Calculations on Cu in fcc Au: grain-boundary diffusion, Σ9 (221)[1-10] symmetric tilt with RPBE (remark: the same calculation in r2SCAN missed its lab check) yield a segregation energy relative to the most stable site in bulk Au (negative = favourable) of -0.02 eV.